Simulation summary

Calculations on an atomic Br adlayer on Si-terminated TiSi(210) (b < c < a) (lateral cell area: 0.97 nm²) with RPBE//rev-vdW-DF2 (remark: not checked against measurements; at best metastable in rev-vdW-DF2; may be far too high, as forms that rebuild the surface were set aside) yield an E_f per adsorbate at 12.3 nm⁻² (average, referenced to Br₂(g)) of -0.34 eV.
Calculations on atomic N adlayer on Ni(111) (lateral cell area: 0.85 nm²) with optB88-vdW//rev-vdW-DF2 (remark: not checked against measurements; the surface itself rearranges; at best metastable in rev-vdW-DF2) yield an E_f per adsorbate at 14.2 nm⁻² (average, referenced to N₂(g)) of 0.39 eV.
Calculations on an adlayer of iPr-amd on Al-terminated θ-CuAl2(001) (1.83 nm² cell, iPr-amd: N,N'-diisopropylacetamidinate) with RPBE//rev-vdW-DF2 (remark: not checked against measurements) yield a ΔEf per adsorbate at θ = 0.5 nm⁻² (ref. CH₄(g), NH₃(g), H₂(g)) of 7.70 eV, a ΔEf per adsorbate at θ = 1.1 nm⁻² (ref. CH₄(g), NH₃(g), H₂(g)) of 7.78 eV, a ΔEf per adsorbate at θ = 1.6 nm⁻² (ref. CH₄(g), NH₃(g), H₂(g)) of 8.05 eV and a ΔEf per adsorbate at θ = 2.2 nm⁻² (ref. CH₄(g), NH₃(g), H₂(g)) of 9.27 eV.
With rev-vdW-DF2, we obtain for CH₃C-covered Co(0001) (lateral cell area: 0.85 nm²) (remark: not checked against measurements) an adsorbate formation energy averaged over the layer, 9.4 nm⁻², with chemical potentials set by CH₄(g) and H₂(g) of 1.50 eV and an adsorbate formation energy averaged over the layer, 10.6 nm⁻², with chemical potentials set by CH₄(g) and H₂(g) of 1.72 eV.
With RPBE//rev-vdW-DF2, we obtain for an adlayer of SiCl on Cu(111) (0.9 nm² cell) (remark: at best metastable in rev-vdW-DF2) a ΔEf per adsorbate at θ = 7.8 nm⁻² (ref. SiH₄(g), HCl(g), H₂(g)) of -0.59 eV and a ΔEf per adsorbate at θ = 8.9 nm⁻² (ref. SiH₄(g), HCl(g), H₂(g)) of -0.47 eV.
With r2SCAN+rVV10//rev-vdW-DF2, we obtain for atomic P adlayer on Rh(211) (lateral cell area: 1.07 nm²) (remark: the slab's lower magnetic state isn't used) an adsorbate formation energy averaged over the layer, 13.1 nm⁻², with chemical potentials set by PH₃(g) and H₂(g) of -1.65 eV.
Calculations on an ethylcyclopentadienyl adlayer on the mixed Al/Ir-terminated IrAl(110) surface (lateral cell area: 1.02 nm²) with optB88-vdW//rev-vdW-DF2 (remark: not checked against measurements; a forced packing, past saturation) yield an adsorbate formation energy averaged over the layer, 4.9 nm⁻², with chemical potentials set by CH₄(g) and H₂(g) of 6.83 eV.
Calculations on layer of H adatoms on the (0001) surface of Ti₅Si₃ with mixed Si-Ti termination (lateral cell area: 1.44 nm²) with optB88-vdW//rev-vdW-DF2 (remark: not checked against measurements; its magnetic state may differ from rev-vdW-DF2's) yield an E_f per adsorbate at 14.6 nm⁻² (average, referenced to H₂(g)) of -0.45 eV and an E_f per adsorbate at 23.6 nm⁻² (average, referenced to H₂(g)) of -0.21 eV.
With r2SCAN+rVV10//rev-vdW-DF2, we obtain for N(CH₃)₂/RuAl(100) adlayer system with Al termination (lateral cell area: 1.07 nm²) (remark: not checked against measurements) a ΔEf per adsorbate at θ = 0.9 nm⁻² (ref. CH₄(g), NH₃(g), H₂(g)) of 1.15 eV, a ΔEf per adsorbate at θ = 1.9 nm⁻² (ref. CH₄(g), NH₃(g), H₂(g)) of 1.12 eV, a ΔEf per adsorbate at θ = 2.8 nm⁻² (ref. CH₄(g), NH₃(g), H₂(g)) of 1.09 eV, a ΔEf per adsorbate at θ = 3.7 nm⁻² (ref. CH₄(g), NH₃(g), H₂(g)) of 1.18 eV, a ΔEf per adsorbate at θ = 4.7 nm⁻² (ref. CH₄(g), NH₃(g), H₂(g)) of 1.22 eV and a ΔEf per adsorbate at θ = 5.6 nm⁻² (ref. CH₄(g), NH₃(g), H₂(g)) of 1.51 eV.
Calculations on an adlayer of atomic I on Mo/N-terminated β-Mo2N(001) (1.08 nm² cell) with rev-vdW-DF2 (remark: not checked against measurements) yield an E_f per adsorbate at 0.9 nm⁻² (average, referenced to I2(g)) of -2.71 eV, an E_f per adsorbate at 1.9 nm⁻² (average, referenced to I2(g)) of -2.70 eV, an E_f per adsorbate at 2.8 nm⁻² (average, referenced to I2(g)) of -2.62 eV, an E_f per adsorbate at 3.7 nm⁻² (average, referenced to I2(g)) of -2.56 eV, an E_f per adsorbate at 4.6 nm⁻² (average, referenced to I2(g)) of -2.51 eV and an E_f per adsorbate at 5.6 nm⁻² (average, referenced to I2(g)) of -2.47 eV.
Calculations on an adlayer of atomic C on Mo/Si-terminated tetragonal MoSi2(110) (1.25 nm² cell) with rev-vdW-DF2 (remark: not checked against measurements; lies above a mixture of thinner and denser layers in rev-vdW-DF2) yield an adsorbate formation energy averaged over the layer, 4.8 nm⁻², with chemical potentials set by CH₄(g) and H₂(g) of 1.99 eV.
Calculations on an adlayer of HfCp on Si-terminated HfSi(210) (axes b < c < a) (lateral cell area: 1.07 nm²) with RPBE//rev-vdW-DF2 (remark: not checked against measurements; lies above a mixture of thinner and denser layers in rev-vdW-DF2) yield an adlayer formation energy per adsorbate at 1.9/nm², with bulk Hf, gaseous CH₄ and gaseous H₂ as reference states of 5.84 eV.
Calculations on OH* on Si-terminated IrSi(011) (axis setting b < a < c) (lateral cell area: 1.57 nm²) with optB88-vdW//rev-vdW-DF2 (remark: not checked against measurements; the surface itself rearranges; at best metastable in rev-vdW-DF2) yield an adsorbate formation energy averaged over the layer, 12.7 nm⁻², with chemical potentials set by H₂O(g) and H₂(g) of -0.68 eV.
With rev-vdW-DF2, we obtain for an adlayer of dmap on Ni/Si-terminated NiSi(111) (1.16 nm² cell, dmap: 1-dimethylamino-2-propoxide) (remark: not checked against measurements) a ΔEf per adsorbate at θ = 0.9 nm⁻² (ref. CH₄(g), H₂O(g), NH₃(g), H₂(g)) of 2.39 eV, a ΔEf per adsorbate at θ = 1.7 nm⁻² (ref. CH₄(g), H₂O(g), NH₃(g), H₂(g)) of 2.53 eV, a ΔEf per adsorbate at θ = 2.6 nm⁻² (ref. CH₄(g), H₂O(g), NH₃(g), H₂(g)) of 2.72 eV, a ΔEf per adsorbate at θ = 3.5 nm⁻² (ref. CH₄(g), H₂O(g), NH₃(g), H₂(g)) of 3.04 eV and a ΔEf per adsorbate at θ = 4.3 nm⁻² (ref. CH₄(g), H₂O(g), NH₃(g), H₂(g)) of 3.46 eV.
Calculations on NH₂/TaSi₂(10-12) adlayer system with Si termination (lateral cell area: 1.53 nm²) with optB88-vdW//rev-vdW-DF2 (remark: not checked against measurements; the surface itself rearranges) yield an adsorbate formation energy averaged over the layer, 5.9 nm⁻², with chemical potentials set by NH₃(g) and H₂(g) of -0.92 eV, an adsorbate formation energy averaged over the layer, 7.9 nm⁻², with chemical potentials set by NH₃(g) and H₂(g) of -0.88 eV, an adsorbate formation energy averaged over the layer, 9.8 nm⁻², with chemical potentials set by NH₃(g) and H₂(g) of -0.71 eV, an adsorbate formation energy averaged over the layer, 11.8 nm⁻², with chemical potentials set by NH₃(g) and H₂(g) of -0.59 eV and an adsorbate formation energy averaged over the layer, 15.7 nm⁻², with chemical potentials set by NH₃(g) and H₂(g) of -0.37 eV.
With optB88-vdW//rev-vdW-DF2, we obtain for an adlayer of atomic Br on Mo(111) (1.2 nm² cell) an E_f per adsorbate at 10.0 nm⁻² (average, referenced to Br₂(g)) of -2.17 eV.